Zr5Sn3C (P63/mcm) / r²SCAN+rVV10 / density: 7.59 g/cm³ / energy above competing phases: -22 meV/atom / cohesive energy: 6.14 eV/atom / states at Fermi level: 0.63 per eV per atom
Al5NbRu6 (Immm) / r²SCAN / density: 8.43 g/cm³ / energy above competing phases: -9 meV/atom / cohesive energy: 5.91 eV/atom / states at Fermi level: 0.65 per eV per atom
Ca3Ga2Sn2 (Immm) / r²SCAN / density: 4.32 g/cm³ / energy above competing phases: 10 meV/atom / cohesive energy: 3.31 eV/atom / states at Fermi level: 0.25 per eV per atom
B12O54RhS11 (P1) / r²SCAN+rVV10 / density: 2.91 g/cm³ / energy above competing phases: 41 meV/atom / cohesive energy: 5.16 eV/atom